When a neutral missing Pt atom (site 4 of 4) in SnZn$_{2}$Pt$_{9}$ (space group P4/mmm) (simulation box of 24 atoms) is calculated with r²SCAN, the density of states within about 0.4 eV of the Fermi level is 0.648 states/eV per atom. We ran TPSSh on Na on the Sr site in CuSrSeF (space group P4/nmm) (doped with 25% sodium) (remark: doubtful) and found that its net spin moment of the cell is 0.000 μB and its largest spin moment on one atom is 0.000 μB. When Au on the Pd site in Pd$_{2}$Mg$_{4}$Sr (space group P4$_{2}$/mnm) (1/8 substitution) is calculated with optPBE-vdW, the density of states within about 0.4 eV of the Fermi level is 0.430 states/eV per atom. When the (110) face of ZnCo$_{3}$ (space group P4/mmm) (slab thickness = 5.3 Å) is calculated with HSE, the calculated band gap is 0.00 eV. We ran HSE on the (10$\bar{1}$0) face of AlHf$_{2}$C MAX phase (slab thickness = 5.6 Å) and found that its calculated band gap is 0.00 eV. When μ-Fe$_{6}$Nb$_{7}$ is calculated with N12, the density of states within about 0.4 eV of the Fermi level is 1.240 states/eV per atom, the spin polarisation near the Fermi level is -12.47 % and the largest spin moment on one atom is 1.428 μB. We ran HSE on the (101) surface of Nb3Pd2 (space group I4/mmm) (8.3 Å film) and found that its calculated band gap is 0.00 eV. When S substituting for N in Hf4BN2 (space group Cmcm) (1 in 12) is calculated with HSE, the substitution energy is 1.77 eV. We ran GGA-PBEsol on a neutral missing Zn atom in Pb$_{3}$ZnLa$_{5}$ (space group P6$_{3}$/mcm) (simulation box of 36 atoms) and found that its density of states within about 0.4 eV of the Fermi level is 1.137 states/eV per atom. When Pb2HgO2Cl2 (space group C2/m) is calculated with r²SCAN, the shear modulus (Hill average) is 13.70 GPa, the Young's modulus (Hill average) is 35.88 GPa, the Poisson's ratio (Hill average) is 0.309, the longitudinal speed of sound in a polycrystal is 2.548 km/s, the transverse speed of sound in a polycrystal is 1.339 km/s and the elastic Debye temperature is 158.4 K. We ran GGA-PBEsol on the (11$\bar{2}$0) face of Ta$_{2}$ZrSiC$_{4}$ (space group P3m1) (slab thickness = 5.0 Å) and found that its mean distance to the nearest neighbour is 1.973 Å, its distance between the film's outermost nuclei is 3.671 Å and its shortest distance between two atoms is 1.825 Å. When Ir$_{4}$FeCr$_{4}$ (space group Imm2) is calculated with r²SCAN, the bulk modulus is 322 GPa. When DyLiRb$_{2}$Br$_{6}$ (space group P4/mmm) is calculated with SOGGA11 (remark: doubtful: it includes the strain energy of another functional's geometry), the energy of formation is -1.48 eV/atom. When AlAuTe$_{2}$ (space group I$\bar{4}$2d) is calculated with GGA-PBEsol (remark: doubtful: the gap is so narrow that the bands may be inverted), the hole mass (harmonic mean over directions) is 0.073 m_e. We ran optB88-vdW on the (10-10) surface of TaWN (space group P31m) (9.0 Å film) and found that its work function is 4.48 eV. When a neutral missing Pt atom (4-fold site) in AlPt$_{2}$LaSi (space group P4/nmm) (supercell size: 40 atoms, reference: pure elements) is calculated with HSE (remark: doubtful: it includes the strain energy of another functional's geometry), the defect formation energy is 2.06 eV. We ran rev-vdW-DF2 on the (11$\bar{2}$0) face of Ti$_{2}$CSb (space group R$\bar{3}$m) (slab thickness = 4.8 Å) (remark: doubtful: it includes the strain energy of another functional's geometry) and found that its surface energy is 1.93 J/m2. When a 2D sheet of Ti$_{2}$TeSe$_{6}$ (space group C2/m) (3-layer slab) is calculated with LDA, the ionization energy is 5.57 eV. We ran GGA-PBEsol on the (010) face of LaAsS (space group Pnma) (slab thickness = 7.9 Å) and found that its surface energy is 0.99 J/m2. When a neutral B vacancy in Mg2ZnBN3 (space group P63/mmc) (42-atom cell, from the pure elements) is calculated with HSE (remark: doubtful: it includes the strain energy of another functional's geometry), the defect formation energy is 5.83 eV. We ran r²SCAN on AlRh$_{4}$ (space group I4/m) and found that its density of states within about 0.4 eV of the Fermi level is 0.906 states/eV per atom. When Pd substituting for Al in beta1-Cu3Al (space group Fm-3m) (12.5% Pd) is calculated with HSE, the density of states within about 0.4 eV of the Fermi level is 0.216 states/eV per atom. We ran GGA-PBEsol on Mn$_{2}$VNb (space group P4/mmm) and found that its lattice constant a is 2.933 Å, its lattice constant c is 5.892 Å, its density is 8.311 g/cm³, its mean distance to the nearest neighbour is 2.520 Å and its shortest distance between two atoms is 2.495 Å. When Al$_{3}$Ga$_{2}$RuSc$_{3}$ (space group P$\bar{6}$2m) is calculated with SG4, the energy of formation is -0.67 eV/atom.